Simulation summary

r2SCAN+rVV10 with HSE06 band edges run on Cu₂ZnSiTe₄(001) [I-42m]/AcOCl(001) [P4/nmm] heterostructure finished: valence band discontinuity ΔEv (positive if higher in Cu₂ZnSiTe₄) = 3.09 eV, conduction band discontinuity ΔEc (positive if higher in Cu₂ZnSiTe₄) = -1.72 eV
r2SCAN+rVV10 with HSE06 band edges run on P-3m1 BaMg2Sb2(0001) on Pnnm OsAs2(010) finished: valence band discontinuity ΔEv (positive if higher in BaMg₂Sb₂) = 0.69 eV, conduction band discontinuity ΔEc (positive if higher in BaMg₂Sb₂) = 0.60 eV
r2SCAN+rVV10 with HSE06 band edges run on R-3m BaTiF6(10-10) on Ia-3 Lu2O3(100) finished: valence band discontinuity ΔEv (positive if higher in BaTiF₆) = -3.41 eV, conduction band discontinuity ΔEc (positive if higher in BaTiF₆) = -2.49 eV
r2SCAN+rVV10 with HSE06 band edges run on YScO₃(110) [Pnma]/TeO₃(01-12) [R-3c] heterostructure finished: valence band discontinuity ΔEv (positive if higher in YScO₃) = 0.29 eV, conduction band discontinuity ΔEc (positive if higher in YScO₃) = 3.45 eV
r2SCAN+rVV10 with HSE06 band edges run on ZnSnP₂(100) [I-42d]/Pb₂ZrTiO₆(110) [I4mm] [perovskite (100)] heterostructure finished: valence band discontinuity ΔEv (positive if higher in ZnSnP₂) = -0.13 eV
r2SCAN+rVV10 with HSE06 band edges run on Si₂CN₄(100) [Aea2]/BaMg₂Bi₂(0001) [P-3m1] heterostructure finished: valence band discontinuity ΔEv (positive if higher in Si₂CN₄) = -2.93 eV, conduction band discontinuity ΔEc (positive if higher in Si₂CN₄) = 2.27 eV
r2SCAN+rVV10 run on ZnGeAs₂(100) [I-42d]/ZnGeP₂(100) [I-42d] heterostructure, fit 3 (remark: not checked against measurements) finished: valence band discontinuity ΔEv (positive if higher in ZnGeAs₂) = 0.38 eV, conduction band discontinuity ΔEc (positive if higher in ZnGeAs₂) = -0.42 eV
r2SCAN+rVV10 with HSE06 band edges run on RbSmSe₂(10-14) [R-3m]/Ba₅Sb₄(001) [Cmce] heterostructure (remark: 4f levels left out) finished: valence band discontinuity ΔEv (positive if higher in RbSmSe₂) = -1.89 eV, conduction band discontinuity ΔEc (positive if higher in RbSmSe₂) = -0.09 eV
r2SCAN+rVV10 with HSE06 band edges run on CaTe(100) [Fm-3m]/Ba₃In₂O₆(001) [I4/mmm] heterostructure finished: valence band discontinuity ΔEv (positive if higher in CaTe) = 2.08 eV, conduction band discontinuity ΔEc (positive if higher in CaTe) = 1.99 eV
r2SCAN+rVV10 with HSE06 band edges run on Si(111) [Fd-3m]/SrY₂O₄(001) [Pnma] heterostructure finished: valence band discontinuity ΔEv (positive if higher in Si) = 2.50 eV, conduction band discontinuity ΔEc (positive if higher in Si) = -1.68 eV
r2SCAN+rVV10 with HSE06 band edges run on BaTiO₃(100) [Amm2]/SrSnO₃(010) [Pnma] heterostructure finished: valence band discontinuity ΔEv (positive if higher in BaTiO₃) = 0.43 eV, conduction band discontinuity ΔEc (positive if higher in BaTiO₃) = 0.37 eV
r2SCAN+rVV10 with HSE06 band edges run on GaAs(100) [F-43m]/CaCN₂(01-12) [R-3m] heterostructure finished: valence band discontinuity ΔEv (positive if higher in GaAs) = 2.20 eV, conduction band discontinuity ΔEc (positive if higher in GaAs) = -1.35 eV
r2SCAN+rVV10 with HSE06 band edges run on HfZrO₄(001) [P-1] [baddeleyite (001)]/HfO₂(110) [Fm-3m] heterostructure finished: valence band discontinuity ΔEv (positive if higher in HfZrO₄) = -0.18 eV, conduction band discontinuity ΔEc (positive if higher in HfZrO₄) = -0.24 eV
r2SCAN+rVV10 with dielectric-dependent hybrid r2SCAN band edges run on AgGaTe₂(110) [I-42d]/CdSnAs₂(110) [I-42d] heterostructure (remark: not checked against measurements) finished: valence band discontinuity ΔEv (positive if higher in AgGaTe₂) = -0.03 eV, conduction band discontinuity ΔEc (positive if higher in AgGaTe₂) = 0.94 eV
r2SCAN+rVV10 with HSE06 band edges run on AgI(110) [F-43m]/LaInO₃(100) [Pnma] heterostructure finished: valence band discontinuity ΔEv (positive if higher in AgI) = 1.43 eV, conduction band discontinuity ΔEc (positive if higher in AgI) = -0.65 eV
r2SCAN+rVV10 with HSE06 band edges run on Zn₃P₂(100) [P4₂/nmc]/BaTiO₃(11-20) [R3m] heterostructure finished: valence band discontinuity ΔEv (positive if higher in Zn₃P₂) = 3.16 eV, conduction band discontinuity ΔEc (positive if higher in Zn₃P₂) = 0.67 eV
r2SCAN+rVV10 with HSE06 band edges run on Ta₃N₅(110) [Cmcm]/InGaN₂(010) [Pmc2₁] [wurtzite (10-10)] heterostructure finished: valence band discontinuity ΔEv (positive if higher in Ta₃N₅) = 0.35 eV, conduction band discontinuity ΔEc (positive if higher in Ta₃N₅) = 0.99 eV
r2SCAN+rVV10 with dielectric-dependent hybrid r2SCAN band edges run on Fm-3m KCl(100) on Fd-3m Si(100) (remark: this method missed its lab check) finished: valence band discontinuity ΔEv (positive if higher in KCl) = -5.21 eV, conduction band discontinuity ΔEc (positive if higher in KCl) = 2.65 eV
r2SCAN+rVV10 with HSE06 band edges run on SiO₂(001) [P4₁2₁2]/CdCN₂(01-12) [R-3m] heterostructure finished: valence band discontinuity ΔEv (positive if higher in SiO₂) = -2.12 eV, conduction band discontinuity ΔEc (positive if higher in SiO₂) = 1.83 eV
r2SCAN+rVV10 with HSE06 band edges run on P42/mnm SnO2(100) on Cmcm Ta3N5(001) finished: valence band discontinuity ΔEv (positive if higher in SnO₂) = -2.94 eV, conduction band discontinuity ΔEc (positive if higher in SnO₂) = -2.32 eV
r2SCAN+rVV10 with HSE06 band edges run on F-43m GaP(100) on Cmce Bi2TeO6(010) finished: valence band discontinuity ΔEv (positive if higher in GaP) = 2.29 eV, conduction band discontinuity ΔEc (positive if higher in GaP) = 1.53 eV
r2SCAN+rVV10 with HSE06 band edges run on Bi₂O₂Te(112) [I4/mmm]/Bi₂O₃(010) [P2₁/c] heterostructure finished: valence band discontinuity ΔEv (positive if higher in Bi₂O₂Te) = 1.75 eV
r2SCAN+rVV10 with HSE06 band edges run on CdS(10-10) [P6₃mc]/AlSb(110) [F-43m] heterostructure finished: valence band discontinuity ΔEv (positive if higher in CdS) = -1.32 eV, conduction band discontinuity ΔEc (positive if higher in CdS) = -0.69 eV
r2SCAN+rVV10 with HSE06 band edges run on AlAs(110) [F-43m]/Mg₂GeO₄(110) [Fd-3m] heterostructure finished: valence band discontinuity ΔEv (positive if higher in AlAs) = 2.63 eV, conduction band discontinuity ΔEc (positive if higher in AlAs) = -0.64 eV